Simulation summary

HSEsol gives Cs2CuSb in No. 63 a magnetization M of 0.00 μ_B/atom.
r2SCAN+rVV10 predicts that BaSb in No. 12 has a magnetization M of 0.00 μ_B/atom.
r2SCAN meta-GGA predicts that Hf2Rh2BiAs in No. 115 has a theoretical smallest valence-to-conduction band separation at the same k-point of 0.53 eV.
DFT (PBE) gives CaCoRu2B2 in No. 65 a maximum atomic magnetic moment μ_max of 0.42 μB, a spontaneous magnetization of 0.00 T, an unsigned degree of spin polarisation at EF of 0.0 % and a ferromagnetic stabilization energy relative to the lowest competing magnetic order of -2 meV per magnetic atom.